formula, symmetry, case, method, remark, result
ScB5N6, P-6m2, in the unit cell of AlB5N6, PBE+D3(BJ), doubtful, density of states within about 0.4 eV of the Fermi energy 0.091 states/eV per atom
Ta2RuFePb4O12, I4/mmm, under uniaxial strain of -2% in the [100] direction, MACE-MPA-0 (machine-learned potential), -, atomic volume 13 Å³/atom
ZnMgO2, Pmn2_1, "+1% biaxial strain parallel to (001), zero out-of-plane strain", DFT (PBEsol), without LO-TO splitting, highest Γ-point phonon frequency 570 cm⁻¹
Nb3N5, Cmcm, +1.2% uniaxial strain along [100], DFT (PBE), -, a 3.934 Å; cell parameter along the b axis 10.27 Å; c 10.30 Å; density ρ 5.566 g/cm³; average nearest-neighbour interatomic distance 1.997 Å; shortest N–neighbor distance in the first coordination shell 1.936 Å